Simulation summary

PBE+D3(BJ) run on AuHg3O2 (space group Pmma) finished: formation energy per atom = -0.06 eV per atom
PBE run on wurtzite GaAs (space group P63mc), (10-10) biaxial strain, ε = -1% finished: energy relative to the unstrained structure = 2.140 meV per atom, mean in-plane normal stress in the tension-positive convention = -1.416 GPa
BLYP run on NaCl-type ScS, (110) biaxial strain, ε = +1.5% (remark: without LO-TO splitting) finished: highest Γ-point phonon frequency = 267 cm⁻¹
LDA run on TaSbO5 (space group Pm), P = 12 GPa finished: V/N = 11.8 Å³ per atom
PBEsol run on Na2Cu2SeTe (space group P4mm) finished: calculated min. direct gap = 0.379 eV
r2SCAN run on Na4IrO4 (space group I4/m), uniaxial strain ∥ [110]: -3.6% finished: density of states within about 0.2 eV of the Fermi energy = 0.869 states/eV per atom, spin polarization around the Fermi energy = -7.59 %, maximum local spin moment = 0.356 μB
PBE run on Li4Fe3CoO8 (space group R-3m), -1% uniaxial strain along [0001] finished: net magnetization = 0.84 μ_B/atom
LDA run on Hg6Si2O7 (space group C2/m), -1.6% uniaxial strain along [100] finished: me* = 0.68 m_0
PBE run on hcp Pd finished: elastic stiffness coefficient c13 = 120.8 GPa, elastic stiffness coefficient c33 = 250.3 GPa, elastic stiffness coefficient c44 = 26.01 GPa
LDA run on Mg2SnSiO6 (space group R3) (remark: doubtful: it includes the strain energy of another functional's geometry) finished: formation energy per atom = -2.74 eV per atom
PBE+D3(BJ) run on rock-salt LaAs (space group Fm-3m), -2.4% biaxial strain in the (001) plane (remark: without LO-TO splitting) finished: highest Γ-point phonon frequency = 165 cm⁻¹
PET-MAD-S 1.6 (machine-learned potential) run on Ag3Cu3Sn2 (space group Pmm2) finished: lowest Γ-point phonon frequency excluding acoustic modes (imaginary reported as negative) = 46.06 cm⁻¹